Calculated properties

tetragonal Fe2Al3 [I4/mmm]; DFT (r2SCAN); modulus of rigidity (G): 101 GPa; Young modulus: 239 GPa
tetragonal BaNi2P2 [I4/mmm]; DFT (r2SCAN); modulus of rigidity (G): 41 GPa; Young modulus: 105 GPa
Li6O(AsO4)Br [F-43m]; DFT (r2SCAN); modulus of rigidity (G): 34 GPa; Young modulus: 86 GPa
tetragonal Li2MgGeTe4 [I-4]; DFT (r2SCAN); modulus of rigidity (G): 11 GPa; Young modulus: 29 GPa
tetragonal HoCu4Al8 [I4/mmm]; DFT (r2SCAN); modulus of rigidity (G): 74 GPa; Young modulus: 183 GPa
orthorhombic ThCoGa4 [Cmcm]; DFT (r2SCAN); modulus of rigidity (G): 56.4 GPa; Young modulus: 144 GPa
CaMg2Ni9 [R-3m]; DFT (r2SCAN); modulus of rigidity (G): 69 GPa; Young modulus: 176 GPa
ScNi4Cu [F-43m]; DFT (r2SCAN); modulus of rigidity (G): 82 GPa; Young modulus: 209 GPa